Calculated properties

r²SCAN run on B2 iron rhodium(211) surface finished: surface formation energy = 2.34 J/m2
r²SCAN run on chalcopyrite magnesium silicon phosphide, gap: HSE06, wavelength: 589, thickness: 500 finished: calculated E_P at the smallest direct gap = 0.00 eV
r2SCAN+U run on KV3O7(001) surface (space group C2/m) finished: energy of adsorption of H2O at a metal or metalloid ion site = -0.89 eV, energy of adsorption of NH3 at a metal or metalloid ion site = -0.65 eV, H2O adsorption energy minus NH3 adsorption energy on a metal/metalloid cation = -0.24 eV
an optimally tuned hybrid (PBE-based, with a spin-orbit correction) run on Na2InAlTe4 (space group I-4) finished: excess of the minimum direct energy gap over E_g as predicted by the optimally tuned hybrid = 0.00 eV